Simulation summary

Ti₃N₂ in R-3c, no. 167 by GGA-PBEsol -> computed bandgap energy 0.00 eV
Ca₅In₂Sb₆ in Pbam, no. 55 by phonons at Γ and the response to a field (r2SCAN+rVV10) -> DC dielectric constant specified in the AMSET settings 19.6, effective polar optical phonon energy ħω_po 22 meV